{"compound": "surface reaction MoO2Br2_ads + Si_ads → MoO2Br_ads + SiBr_ads on Si-terminated tetragonal MoSi2(112)", "method": "harmonic transition-state theory on r²SCAN+rVV10//rev-vdW-DF2", "remark": "the same calculation in rev-vdW-DF2 missed its lab check on barriers; the surface itself rearranges", "log10 of the reverse rate constant in s⁻¹ at 300 °C, per site at unit coverages": -2.2}